Simulation summary

A surface Ni atom (bonded to 5 Si, and to Zn of the adsorbate; 0.1 Å below the adsorbate-free surface's top heavy atom) beside intact adsorbed ZnEt2 on bare NiSi (010) substrate (Pnma axes, b < a, c) (coverage 0.44 × 10¹⁴ cm⁻²) was studied in RPBE ΔSCF on r2SCAN+rVV10 geometries (remark: its lab check passed, but had no case like this; the thin slab distorts; the surface is metastable, as it has a lower form; its calibration, in a metal, may not carry over; at best metastable, as a reacted form is lower), where its core-level Ni 2p3/2 binding energy (from the Fermi level, calibrated to one measured line) equals 852.97 eV. Within PBEsol ΔSCF on r2SCAN+rVV10 geometries, a surface Ni atom (bonded to H and 9 Ni, and to N of the adsorbate; 0.2 Å above the adsorbate-free surface's top heavy atom) beside the adsorbed product of the step N2H4 → NHNH2* + H* (N2H4 dissociates at a bond to H) on clean Ni(111) (coverage 1.20 × 10¹⁴ cm⁻²) (remark: its calibration, in a metal, may not carry over; the product may have lower forms; about the mean of a spin-split line) is found to have a core-level Ni 2p3/2 binding energy (from the Fermi level, calibrated to one measured line) of 852.24 eV.